orthorhombic B4NiTm (Pbam) / r2SCAN meta-GGA / average Bader charge of Tm 1.74 e / average Bader charge of Ni 0.22 e / average Bader charge of B -0.49 e
triclinic HfNb4Ti (P-1) / r2SCAN meta-GGA / Ti NQCC (absolute value) 10.3 MHz / maximum titanium nuclear quadrupole resonance (NQR) frequency 2.13 MHz
K3AlSe3 (P21/c) / r2SCAN+rVV10 shifted to the HSE06 gap / refractive index for 589 nm light polarised at an angle of 52° to the a-axis 2.04 / index of refraction for b-polarized light (589 nm) 2.04 / refractive index n for 589 nm light polarised at 14° to the c axis 2.07
K3Ce2PuSe6 (C2/m) / r2SCAN+rVV10 / average volume per atom 31 Å³ per atom